First-principles data

With DD-r2SCAN, we obtain for a defect pair of the H interstitial and the O self-interstitial in monoclinic HfO2 (space group #14) (total magnetic moment 1 μB for q = -2 and 0 μB for q = -3, metastable configuration at q = -3) (remark: one charge is never the lowest (negative U); the pair isn't bound at some charges; one vibration describes it poorly; such values missed their lab check) a S_HR in charge state -2, from the geometry of charge state -3 of 46, an energy of the effective phonon mode at charge -2, 1D configuration coordinate for the -2/-3 transition of 58 meV and an energy of the effective phonon mode at charge -3, 1D configuration coordinate for the -2/-3 transition of 36 meV.

With r²SCAN, we obtain for Ga on Hf's site next to a vacancy of O in HfZrO4 (space group Pc) (on the O site with 2 Hf + 1 Zr neighbours at a mean 2.11 Å, net spin 1 μB at charge 0 and 0 μB at charge -1) (remark: one charge is never the lowest (negative U); one vibration describes it poorly; such values missed their lab check) a S_HR in charge state 0, from the geometry of charge state -1 of 63, an energy of the effective phonon mode at charge 0, 1D configuration coordinate for the 0/-1 transition of 22 meV, a S_HR in charge state -1, from the geometry of charge state 0 of 67 and an energy of the effective phonon mode at charge -1, 1D configuration coordinate for the 0/-1 transition of 19 meV.

Calculations on a defect pair of F at the O position and Mg at the Si position in quartz (SiO2) (space group #154) (M_tot = 0 μ_B at q = +1, M_tot = 1 μ_B at q = 0) with DD-r2SCAN (remark: it has rearranged away from the named sites; a lower electronic state was found; one vibration describes it poorly; such values missed their lab check) yield a S_HR in charge state +1, from the geometry of charge state 0 of 68, an energy of the effective phonon mode at charge +1, 1D configuration coordinate for the +1/0 transition of 53 meV, a S_HR in charge state 0, from the geometry of charge state +1 of 220, an energy of the effective phonon mode at charge 0, 1D configuration coordinate for the +1/0 transition of 28 meV and a photoluminescence linewidth at 0 K for recombination of a conduction-band electron with the defect in charge state +1 of 1.01 eV.

Calculations on a defect pair of Al at the Si position and antisite Si on the N sublattice in β-Si3N4 (space group #176) (3-fold Si-coordinated N site, mean distance 1.74 Å, total magnetic moment 0 μB for q = 0 and 1 μB for q = -1, metastable configuration for q = 0) with HISS (remark: a lower electronic state was found; one charge is never the lowest (negative U); the pair isn't bound at some charges; one vibration describes it poorly; such values missed their lab check) yield a S_HR in charge state 0, from the geometry of charge state -1 of 31, an energy of the effective phonon mode at charge 0, 1D configuration coordinate for the 0/-1 transition of 38 meV, a S_HR in charge state -1, from the geometry of charge state 0 of 41, an energy of the effective phonon mode at charge -1, 1D configuration coordinate for the 0/-1 transition of 31 meV and a photoluminescence linewidth at 0 K for recombination of a conduction-band electron with the defect in charge state 0 of 0.55 eV.

Calculations on a defect pair of Ga at the Al position and the H interstitial in α-Al2O3 (total magnetic moment 0 μB for q = +1 and 1 μB for q = 0, metastable configuration at q = +1) with r²SCAN (remark: one charge is never the lowest (negative U); one vibration describes it poorly; from an extrapolated curve; such values missed their lab check) yield a S_HR in charge state 0, from the geometry of charge state +1 of 56.

Calculations on C on Si's site next to interstitial Na in diamond cubic Si (space group Fd-3m) (net spin 0 μB at charge +1 and 1 μB at charge 0) with r²SCAN (remark: a lower electronic state was found; one charge is never the lowest (negative U); the pair isn't bound at some charges; one vibration describes it poorly; from an extrapolated curve; such values missed their lab check) yield a S_HR in charge state 0, from the geometry of charge state +1 of 20.